First-principles data

Calculations on LaYSb2 (space group R-3m) with HSE06 yield a calculated energy gap including spin-orbit interaction of 0.00 eV.

Calculations on LaY2Al6 (space group P6/mmm) with r2SCAN yield an atomic volume of 22.1 Å3/atom.

Calculations on Rb2NaTl3I6 (space group C2/m) with r²SCAN+rVV10 yield an electron occupation of the 4p subshell per rubidium atom of 6.0, a centre of gravity of the occupied Rb 4p states with respect to the top of the valence band of -9.95 eV, an electron occupation of the 6s subshell per thallium atom of 2.0, a centre of gravity of the occupied Tl 6s states with respect to the top of the valence band of -3.80 eV, an electron occupation of the 6p subshell per thallium atom of 0.9 and an electron occupation of the 5p subshell per iodine atom of 5.5.

With r2SCAN, we obtain for Sr3Au4In7 (space group C2/m) a single-crystal elastic constant C44 of 33.2 GPa, a single-crystal elastic constant C55 of 18.4 GPa, a single-crystal elastic constant C66 of 22.9 GPa, a single-crystal elastic constant C15 of 4.4 GPa, a single-crystal elastic constant C25 of -9.8 GPa and a single-crystal elastic constant C35 of 1.7 GPa.

With r²SCAN+rVV10, we obtain for Cs2Rb4BiSb (space group P-6m2) a CBM effective mass of 0.15 mₑ.

Calculations on Mn4(P4O13)(PO4)(P2O7) (space group P-1) with r²SCAN+U yield a fully spin-polarised energy range at the top of the valence band of 0.62 eV and a spin splitting between the conduction band edges of 1.28 eV.

With r²SCAN+U, we obtain for La3Co2O9 (space group Cc) a maximum spin moment within an atomic sphere of 1.35 μ_B and an energy difference E_non-AM − E_AM between the most stable non-altermagnetic and altermagnetic orders of -0.8 meV per magnetic atom.

With r2SCAN, we obtain for Y8GaAs3Se4 (space group R-3m) an average interband ε₂ between 800 and 2500 nm of 9.4.

With r²SCAN shifted to the HSE06 gap, we obtain for MnSn3S6 (space group P21/m) a refractive index at 19° from [001] at a wavelength of 589 nm of 3.00, a n(589 nm) at 32° from the b axis of 3.17 and a principal refractive index at 589 nm (27° from a) of 3.56.

With r2SCAN, we obtain for Y4Rh7Si6 (space group Im-3m) an Y 4d PDOS at E_F (states/eV/Y atom) of 0.62, a Rh 4d PDOS at E_F (states/eV/Rh atom) of 0.37 and a Si 3p PDOS at E_F (states/eV/Si atom) of 0.39.

With r2SCAN, we obtain for YSc2Fe (space group P21/m) an average partial charge on yttrium by Bader partitioning of 1.16 e, an average partial charge on scandium by Bader partitioning of 0.89 e and an average partial charge on iron by Bader partitioning of -2.95 e.

With r2SCAN, we obtain for LaAgZn (space group Pnma) an optical reflectivity R at 450 nm of 52 %, an optical reflectivity R at 550 nm of 64 %, an optical reflectivity R at 633 nm of 67 % and an optical reflectivity R at 650 nm of 67 %.

With r2SCAN, we obtain for RhZn2Ge (space group P63/mmc) an unscreened plasma energy of the conduction electrons of 5.64 eV, a lowest bare plasma energy over all polarisations of 2.49 eV, an energy of the lowest plasmon mode of 16.51 eV, an α_s (opaque sample) of 45 %, a visible transmittance T_vis at a film thickness of 10 nm of 24 % and a hyperbolic bandwidth of 0.29 eV.

Calculations on Cs2RbUSe4 (space group P2/m) with r²SCAN+rVV10 yield a maximum spin moment within an atomic sphere of 1.34 μ_B.

With r2SCAN, we obtain for Ba5AgAu (space group P21/m) a total spin magnetization with SOC of 0.35 μB per formula unit.

With HSE06, we obtain for MgAlCrS4 (space group Imma) a calculated band gap E_g of 2.21 eV.